Task: estimate the r2SCAN with HSE06 band edges result for Cl on C's site in 4H-SiC [P63mc] (on the 2b site with 4 Si neighbours at a mean 1.88 Å, in the growth that favours it most, with chemical potentials relative to the elements of -1.8 eV for Cl and -0.59 eV for C) (remark: not converged with the cell's size; an unsure finite-size correction; not checked against measurements).
Answer: defect formation energy of the +3 charge state for E_F at the valence band edge 1.25 eV and formation energy with the Fermi level at midgap 5.96 eV

Q: What does r2SCAN+rVV10 give for Sc/F co-substituted polar orthorhombic HfO₂, Sc at 3.12% of the cation sublattice and F at 1.56% of the anion sublattice (no applied stress, one quasirandom Hf₃₁ScO₆₃F supercell, single-domain homogeneous reversal by way of the T phase (P4_2/nmc))?
A: The average displacement of the anions with respect to the cations is 0.568 angstrom and the average dynamical charge per anion along the switching path is -1.91 e.

Q: What does HSE06 (relaxed in HSE06) + transition-state theory with r2SCAN prefactors give for H at an interstitial site in amorphous In-Zn oxide (In:Zn = 2:1 at. ratio) (168-atom model no. 7) (remark: a learned potential made the glass; the activation energy is too high, to judge by measurements)?
A: The log10 of the defect diffusion coefficient in cm²/s for charge state +1 at 100 °C is -18.5, the log10 of the defect diffusion coefficient in cm²/s for charge state +1 at 200 °C is -15.1, the log10 of the defect diffusion coefficient in cm²/s for charge state +1 at 300 °C is -12.8 and the log10 of the defect diffusion coefficient in cm²/s for charge state +1 at 400 °C is -11.1.

Task: estimate the rev-vdW-DF2 result for the formation of Mo(NH₂)(CO)₂* and H* from Mo(NH₃)(CO)₂* on the Mo/N-terminated β-Mo₂N(001) slab (remark: the surface itself rearranges).
Answer: N–H distance in the transition state, breaking bond 1.41 angstrom, absolute value of the transition-state imaginary frequency, frozen slab 1255 1/cm, net Bader charge on the adsorbate in the activated complex -1.18 e and ZPE(TS) − ZPE(reactant state) -0.13 eV